Simulation summary

PET-MAD-S 1.6 (machine-learned potential) run on WCo [No. 51], (001) plane strained biaxially by +1.5% finished: lowest optical phonon frequency at Γ (imaginary shown as negative) = 47.06 cm⁻¹
DFT-r2SCAN run on ZnBiInS4 [No. 74] finished: lowest optical phonon frequency at Γ (imaginary shown as negative) = 31.29 cm⁻¹, average κL at 300 K = 2.696 W/(m·K), mean κ_lat of the monoisotopic crystal at T = 300 K = 2.700 W/(m·K)
DFT-PBEsol run on ZnBe4Se2Te3 [No. 119] (remark: without LO-TO splitting) finished: highest Γ-point phonon frequency = 541 cm⁻¹
DFT-HSE06 run on LaAgMgAl4 [No. 123] finished: average DOS within approximately ±0.2 eV of the Fermi level = 0.362 states/eV per atom, VRH shear modulus G = 44.09 GPa, polycrystalline Young's modulus (Hill) = 107.9 GPa, elastic stiffness c11 = 135.9 GPa, elastic stiffness c12 = 12.60 GPa, elastic stiffness c13 = 36.26 GPa
DFT-HSE06 run on In3Al4P4As3 [No. 160], at the lattice parameters of In3Ga4P4As3 finished: calculated minimum direct energy gap = 1.704 eV
GW (G₀W₀@r²SCAN) run on ScAgTe2 [No. 113] finished: calculated Eg = 1.3 eV
rVV10 run on H5NBr2 [No. 44] finished: formation enthalpy = -0.5 eV/atom
DFT-PBEsol run on NaAgS [No. 194] finished: atomic volume = 20 Å3/atom
OFR2 run on ZnSnBi2 [R3m] finished: average DOS within approximately ±0.2 eV of the Fermi level = 0.142 states/eV per atom
DFT-HSE06 run on Ta2NbV3 [No. 166] finished: average DOS within approximately ±0.4 eV of the Fermi level = 0.779 states/eV per atom, VRH shear modulus G = 50.35 GPa, polycrystalline Young's modulus (Hill) = 140.2 GPa, highest Γ-point phonon frequency of the simulation cell = 362.1 cm⁻¹, energy relative to the composition-weighted average of TaV2 and TaNb2 in their Fd-3m forms = 15.36 meV atom⁻¹, VRH Poisson's ratio = 0.392
DFT-PBEsol run on CSi2 [No. 119] finished: atomic volume = 13 Å3/atom
DFT (LDA) run on CaTlSbBr5Cl [P1] finished: harmonic mean of the directional hole effective masses = 1.285 mₑ
DFT-HSE06 run on BaAl2Sn2 [I4/mmm] (remark: doubtful: it relaxed to a cell whose proportions differ from the given one's by over 8%) finished: lowest optical phonon frequency at Γ (imaginary shown as negative) = 53.57 cm⁻¹
PBEsol+D3 run on Al4P2AsSb [No. 82] (remark: doubtful: it includes the strain energy of another functional's geometry) finished: formation enthalpy = -0.4 eV/atom
DFT-HSE06 run on zinc-blende CdTe [F-43m] finished: calculated Eg = 1.5 eV [experiment: band gap = 1.5 eV (sphalerite, at Γ)]
HSE06+BSE run on LaNbO4 [I41/a] (remark: doubtful) finished: Eb (lowest direct exciton) = 0.902 eV, optical gap (lowest bright exciton) = 5.168 eV, n_BSE(589 nm) = 2.164 [experiment: LaNbO4 (fergusonite, C2/c): refractive index = 2.077 (single crystal, least principal value)]